DFT results

Crystal, System, Method, Remark, A_iso(⁶⁹Ga) [MHz], "b(⁶⁹Ga) (axial hf term, A∥ = a + 2b) [MHz]"
GaN, "complex of Zn incorporated on the Ga sublattice and Zn incorporated on the Ga sublattice, charge -1, spin 1/2, about Cs symmetry, nucleus: Ga with 4 N at 1.93 to 1.95 Å, 1.93 Å from the atom with the most spin", PBEsol on HSE06 geometries, the isotropic part lacks core polarization, -51.7, -1.93